| formula | symmetry | case | theory | remark | result |
|---|---|---|---|---|---|
| Cd3 Hg1 S2 Se2 | #160 | (11-20) in-plane biaxial strain of +0.8% | PET-OMat-S (machine-learned potential) | - | energy relative to the unstrained cell 0.880 meV/atom; mean in-plane stress, positive in tension 0.618 GPa |
| β-UCdO4 | - | +0.8% strain applied along the [001] axis | r2SCAN | - | energy relative to the unstrained cell 0.724 meV/atom; uniaxial stress, positive in tension 2.033 GPa |
| chalcopyrite silver gallium telluride | - | +1% [110] uniaxial strain, lateral dimensions fixed | PBEsol | - | energy relative to the unstrained cell 0.661 meV/atom; uniaxial stress, positive in tension 0.773 GPa |
| Ba1 Fe4 O7 | #176 | +2.25% [1-100] uniaxial strain, lateral dimensions fixed | PBEsol | not the ground state; doubtful | energy relative to the unstrained cell 4.011 meV/atom; uniaxial stress, positive in tension 4.665 GPa |
| Ni3 Si4 | #12 | ε_biax = +2.4% in the (010) plane, all other strains zero | SevenNet-l3i5 (machine-learned potential) | - | energy relative to the unstrained cell 14.33 meV/atom; mean in-plane stress, positive in tension 7.034 GPa |
| Pb4SnSe2Te3 | R-3m | +2.25% biaxial strain in the (0001) plane, other dimensions held | PBEsol | - | energy relative to the unstrained cell 9.842 meV/atom; mean in-plane stress, positive in tension 2.191 GPa |
| A15 Mo3Si | Pm-3n | -3% uniaxial strain along [001] | PET-OMAD-S (machine-learned potential) | - | energy relative to the unstrained cell 18.92 meV/atom; uniaxial stress, positive in tension -14.62 GPa |
| Al1 Ga1 Se2 | #140 | (001) in-plane biaxial strain of +0.5% | r2SCAN | - | energy relative to the unstrained cell 0.069 meV/atom; mean in-plane stress, positive in tension 0.311 GPa |
| Hg2Cd6S7Se | P3m1 | -1% biaxial strain in the (11-20) plane | PET-OMAD-S (machine-learned potential) | - | energy relative to the unstrained cell 1.178 meV/atom; mean in-plane stress, positive in tension -0.726 GPa |
| HfS3 (hafnium trisulfide) | #11 | -0.5% strain applied along the [010] axis | r²SCAN+D3(BJ) | - | energy relative to the unstrained cell 0.286 meV/atom; uniaxial stress, positive in tension -0.819 GPa |
| Y4GeBiSe2 | Imma | -2% biaxial strain in the (001) plane | PET-MAD-S 1.6 (machine-learned potential) | - | energy relative to the unstrained cell 11.32 meV/atom; mean in-plane stress, positive in tension -3.657 GPa |
| Cl1 F6 K1 | #166 | (11-20) in-plane biaxial strain of +0.8% | BLYP+D3 | - | energy relative to the unstrained cell 0.418 meV/atom; mean in-plane stress, positive in tension 0.538 GPa |